{"formula": "Gd2Co7", "sg": "R-3m", "xc": "r²SCAN", "g(E_F) [per eV per atom]": 0.98}
{"formula": "Zn17Ga2", "sg": "R-3m", "xc": "r²SCAN", "g(E_F) [per eV per atom]": 0.27}
{"formula": "YHf4Zn5", "sg": "P4/mmm", "xc": "r²SCAN", "g(E_F) [per eV per atom]": 0.37}
{"formula": "MgCoIrGa", "sg": "F-43m", "xc": "r²SCAN", "g(E_F) [per eV per atom]": 0.24}